Simulation summary

| compound | space group | method | remark | ionic Pockels coefficient r41 [pm/V] | ionic Pockels coefficient r63 [pm/V] | ionic Pockels coefficient r13 [pm/V] | ionic Pockels coefficient r51 [pm/V] |
|---|---|---|---|---|---|---|---|
| Ag₂BeSnSe₄ | #82 | r²SCAN and r²SCAN+rVV10 | signs depend on the cell's orientation | -1.65 | -0.89 | -0.11 | 0.14 |